DFT results

Q: What does r²SCAN give for an added Ag atom in TaB2 (P6/mmm) (having taken the site of one B, which it pushed off)?
A: The magnetic moment of Ag is 0 μB, the relaxation volume is 26.4 Å³, the shortest Ag-B distance is 2.03 Å and the shortest Ag-Ta distance is 2.61 Å.